[WC] Ca-Mg-Ni-Sn compound Ca2MgNi4Sn3 (#115) (remark: doubtful: it includes the strain energy of another functional's geometry): enthalpy of formation = -0.40 eV/atom
[rVV10] C30H20 (#2) (remark: doubtful): direction-averaged hole mass m_h (harmonic mean) = 7.591 m₀
[DFT (PBEsol)] V-Mn-Pd compound V2MnPd9 (#123), using the Nb2MnPd9 cell parameters: aggregate shear-wave velocity V_S = 2.724 km/s, elastic Debye temperature θ_D = 368.3 K
[HSE06 hybrid DFT] SbNO (#24), uniaxially strained by -3% along [001]: calculated VBM–CBM gap = 2.59 eV